formula	theory	W_sep [J/m^2]	shortest interatomic distance across the interface [Å]	ΔΦ (Ir relative to HfIr₃) [eV]
cubic Ir (100)/L12 HfIr₃ (100) interface, coincidence cell 2	r2SCAN+rVV10	7.34	2.78	0.807